First-principles data

Task: estimate the r2SCAN ΔSCF on HSE06 geometries result for a Si atom (bonded to 3 Si at 2.37 to 2.38 Å; 0.0 Å from the defect's centre; 0.3 Å into the Si from the interface) at a Si dangling bond (backed by three Si, a centre of the Pb family) (charge -1; 0.3 Å into the Si from the interface) in a stack of SiO2 on Si(111) (remark: atoms' shifts narrowly missed their lab check; one small model of the interface; the frozen core made Si's shifts 12% too large in test molecules).
Answer: XPS binding-energy shift of Si 2p from the same atom's defect-free value -1.52 eV